We ran r2SCAN+rVV10 on the band of the antisymmetric deformation of CH3 bonded to O (6 modes per cell) at the reacting site after the step N-H* + Hf(OMe)4 → N-Hf(OMe)3* + MeOH on β-Si3N4(0001) functionalized with NH2 at 6.0/nm² and NH at 6.0/nm² (computational cell 1.5 nm² in area) (remark: such values missed their lab check in r2SCAN+rVV10; the product may have lower forms) and found that its harmonic band position averaged over modes with intensities as weights is 1485 1/cm and its harmonic frequency ω of the deuterated analog (D for H) is 1074 1/cm.
When SiICH3 adsorbate on Mo5Si3(110), Si-terminated is calculated with rev-vdW-DF2, the minimum adsorbate–surface Si–Mo distance is 2.52 Å, the r(C–H) within the adsorbate is 1.10 Å, the r(C–Si) within the adsorbate is 1.89 Å and the r(Si–I) within the adsorbate is 2.55 Å.
When barium-doped Hf0.5Zr0.5O2 in the polar Pca2_1 phase, Ba on 3.12% of cation sites with compensating V_O on 1.56% of O sites ((111) film, +2% biaxial strain, Zr16Hf15BaO63 SQS cell, single domain, axis 1 = long axis, axis 3 ∥ P (fluorite reference)) is calculated with r2SCAN (remark: not checked against measurements), the effective piezoelectric coefficient d33,f of a clamped film along the film normal is -2.28 pm/V.
When wurtzite-type AlN with scandium on 25% of the cation sites, filling adjoining basal planes sequentially (Al36Sc12N48 periodic cell, no epitaxial constraint, relaxed lattice) is calculated with r2SCAN (remark: the same calculation in r2SCAN+rVV10 missed its lab check), the ε∞,⊥ is 4.90 and the ε∞ (E ∥ c) is 4.86.
We ran LDA + Landauer transport on the L10 TiAl(101) / 7 atomic planes of Ta-terminated rock-salt TaN(111) / L10 TiAl(101) junction (stack listed bottom to top, 8:13:8 surface unit cells, maximum strain 1.2%, twist between close-packed rows of successive crystals 14° then 14°, leads aligned) (remark: the same calculation in r2SCAN missed its lab check on sharp joins of pure metals; an idealized interface; its magnetic state is unsure) and found that its specific resistance is 2.45 fΩ m², its mean electron reflection probability is 68.2 % and its G/A (Landauer) is 0.2785 ×10¹⁵ S/m².
We ran B3LYP-D4/C-PCM on the aqueous cleavage of the Si-H bond of Si(GeH3)(OH)2-H (a cluster model of SiGe) by HF (3 further explicit waters, etchant at 1 mol/L, associative path) (remark: this method missed its lab check) and found that its free energy rise between the two structures that determine the ωB97M-V barrier (25 °C) is 74.9 kJ/mol.
When the H_i–Fe_Ga pair in wurtzite GaN (P63mc) (charge 0, spin 2, about Cs symmetry, nucleus: Ga with 4 N at 1.93 to 1.96 Å, 2.75 Å from the atom with the most spin, mean of 2 alike) is calculated with DD-PBE0 on HSE06 geometries (remark: the isotropic part lacks core polarization), the isotropic hf interaction constant a of ⁶⁹Ga is 5.31 MHz and the ⁶⁹Ga anisotropic hyperfine parameter b (A∥ = a + 2b) is 0.72 MHz.
When an O atom (of a hydroxyl; neighbours Zn at 2.01 Å (which has 4 O), In at 2.22 Å (6 O), In at 2.37 Å (7 O); H at 0.967 Å; 0.97 Å from the defect) at interstitial H (charge +1; as a hydroxyl; nearest metals Zn at 2.3 Å, In at 2.6 Å, In at 2.7 Å, In at 2.9 Å and In at 2.9 Å) in amorphous phase of In-Ga-Zn-O with 2:1:1 cation stoichiometry (smeared by 1 eV, energy axis anchored to the peak position measured for ZnO) is calculated with r2SCAN with a full core hole (remark: such values missed their lab check; a learned potential made the glass), the rising-edge energy at 0.25 Mb in the O K-edge absorption spectrum is 533.29 eV, the E_centroid (O K-edge XAS, 528–548 eV) is 539.33 eV, the photon energy of the 1st of 4 absorption maxima at the oxygen K edge is 535.2 eV, the position of the 2nd of 4 oxygen K-edge absorption peaks is 539.9 eV, the oxygen K-edge NEXAFS peak position (3rd peak out of 4) is 541.9 eV and the 4th peak energy in O K-XANES (of 4 peaks) is 546.1 eV.